DFT results

Hf4AuS8 (F-43m), (001)-oriented surface, d_slab = 10.4 Å / HSE06 hybrid DFT / work function 4.6 eV
Ni2In2Bi (P3m1), (11-20)-oriented surface, d_slab = 6.6 Å / HSE06 hybrid DFT / work function 4.3 eV
Ir2CoPt (R3m), (11-20)-oriented surface, d_slab = 4.0 Å / DFT (PBEsol) / work function 5.0 eV
MnPt3Cu (Cmcm), (110) surface, 7.6 Å film / r2SCAN meta-GGA (remark: not the ground state) / work function 4.9 eV
AuAl (Pnma), (100)-oriented surface, d_slab = 15.5 Å / r2SCAN meta-GGA / work function 4.4 eV
Ba2Sc2Sb2P (I4/mmm), (100)-oriented surface, d_slab = 4.9 Å / HSE06 hybrid DFT / work function 2.1 eV
Hf5RhSb2 (I4/mcm), (101)-oriented surface, d_slab = 12.2 Å / HSE06 hybrid DFT / work function 3.7 eV
LuCd, (110) film, ~13 Å thick / DFT (PBEsol) / work function 3.9 eV
CoAgCu (C2/m), (100)-oriented surface, d_slab = 11.9 Å / HSEsol / work function 4.1 eV
VRu3, (111) film, roughly 9 Å in thickness, outermost Ru sites occupied by Ni / r2SCAN meta-GGA / work function 4.6 eV
Ta2Ru3IrAl2 (P4mm), (110)-oriented surface, d_slab = 10.8 Å / mBEEF / work function 4.8 eV
TiRh5Ga4 (P4/mmm), (101)-oriented surface, d_slab = 11.5 Å / HISS / work function 4.0 eV
Co3Si (I4/mmm), (100) surface, 7.1 Å film / r2SCAN meta-GGA (remark: doubtful) / work function 4.5 eV
Mn3Cu4Ge2 (P-62m), (10-10)-oriented surface, d_slab = 17.9 Å / HISS / work function 4.3 eV
Co5NiGa6 (Cmmm), (010)-oriented surface, d_slab = 6.0 Å / DFT (PBEsol) / work function 4.9 eV
BaNi2Si, (100) film, roughly 10 Å in thickness, outermost Ba sites occupied by Ca / HSE06 hybrid DFT / work function 3.6 eV